Simulation summary

formula & symmetry & case & theory & remark & result \\
\hline
rutile GeO2 & P42/mnm & interstitial Pt, in the lowest form on its migration path & HSE06 & not checked against measurements & minimum principal component of the elastic dipole tensor, charge state +2, Fermi level at the valence band maximum (positive for expansion) 33.2 eV; second-largest principal value of the elastic dipole tensor P_ij at q = +2 with the Fermi level at the valence band edge (positive sign for expansion) 35.6 eV; P_1 in the +2 charge state for E_F = E_v (elastic dipole principal values ordered P_1 ≥ P_2 ≥ P_3, positive for dilatation of the crystal) 47.4 eV \\
α-quartz SiO2 & P3221 & C on Si's site next to C on Si's site, in its lowest form at each charge & HSE06 & depends on the cell's size; the pair may not be bound; not checked against measurements & minimum principal component of the elastic dipole tensor for q = 0 (positive = expansive) -16.1 eV; intermediate eigenvalue of the elastic dipole tensor in charge state 0 (positive for lattice expansion) -14.4 eV; maximum eigenvalue of the elastic dipole tensor P_ij for q = 0 (positive = expansive) -8.9 eV \\
alpha-Al2O3 & R-3c & C on O's site next to Hf on Al's site, in its lowest form at each charge & DD-r²SCAN & not checked against measurements & minimum principal component of the elastic dipole tensor, charge state -1, Fermi level at the valence band maximum (positive for expansion) 20.1 eV; second-largest principal value of the elastic dipole tensor P_ij at q = -1 with the Fermi level at the valence band edge (positive sign for expansion) 34.2 eV; P_1 in the -1 charge state for E_F = E_v (elastic dipole principal values ordered P_1 ≥ P_2 ≥ P_3, positive for dilatation of the crystal) 36.4 eV \\
diamond-cubic germanium & - & V_Ge-N_Ge complex, global-minimum configuration found for each charge state & r2SCAN & the spin is unsure & minimum principal component of the elastic dipole tensor, charge state -1, Fermi level at the valence band maximum (positive for expansion) -21.3 eV; second-largest principal value of the elastic dipole tensor P_ij at q = -1 with the Fermi level at the valence band edge (positive sign for expansion) -21.3 eV; P_1 in the -1 charge state for E_F = E_v (elastic dipole principal values ordered P_1 ≥ P_2 ≥ P_3, positive for dilatation of the crystal) -2.1 eV \\